First-principles data

Compound  Space group  Case  Functional  Remark  Result
amorphous InGaZnO4 of low density (5.24 g/cm³)  -  In atom (neighbours O at 2.06, 2.11, 2.12, 2.13 and 2.13 Å; nearest metal In at 3.19 Å; 3.07 Å from the defect) at interstitial H (charge 0; as H on metal; nearest metals Zn at 1.7 Å, In at 2.2 Å, Zn at 2.5 Å, Ga at 2.8 Å and In at 3.1 Å)  DFT-r2SCAN  a learned potential made the glass; the structure isn't a minimum in HSE06; this method's Ga and In couplings were 30 to 70% too small in two measured radicals; the isotropic part lacks core polarization; this form is never the stable one in HSE06  ¹¹⁵In Fermi contact hyperfine coupling -37.0 MHz; principal ¹¹⁵In hyperfine coupling constant of least magnitude -36.3 MHz; principal hyperfine parameter A_ii of ¹¹⁵In (second largest in magnitude) -37.0 MHz; principal ¹¹⁵In hyperfine coupling constant of greatest magnitude -37.8 MHz
TiN(100) (clean surface)  -  reaction HfCl4 → HfCl3* + Cl* at a full inhibitor layer of bis(dimethylamino)dimethylsilane (bound by SiMe2(NMe2)2 → SiC4H12N* + C2H6N*; 1.1 per nm²), 1.78 nm² cell, gas at 10 Pa  transition-state theory on rev-vdW-DF2//r²SCAN+rVV10  not checked against measurements; its electronic state is in doubt; with estimated vibrations  k_B T² d ln k/dT for the reaction from the adsorbed state at 250 °C 0.69 eV; log10 of the rate constant from the adsorbed state in s⁻¹ at 250 °C 6.4; log10 of the gross forward rate per site in s⁻¹ at 250 °C, not corrected for the reverse reaction 4.1
amorphous mixed oxide of indium, gallium and zinc in the atomic proportions 1:3:2  -  O atom (bonded to 1 In, 1 Ga and 1 Zn; 2.62 Å from the defect) at an O vacancy (charge +2; the missing O was bonded to 2 In and 2 Zn; nearest metals In at 2.0 Å, In at 2.2 Å, Zn at 2.7 Å, Zn at 3.2 Å and Zn at 3.7 Å)  HSE06 on r²SCAN geometries  such values missed their lab check; a learned potential made the glass  C_Q(¹⁷O) 6.16 MHz
4H-SiC  P63mc  P on Si's site, 4H polytype, charge +1, C3v symmetry  RPBE at r²SCAN's lattice  -  mean P–C distance (defect P to 4 C neighbours) 1.823 Å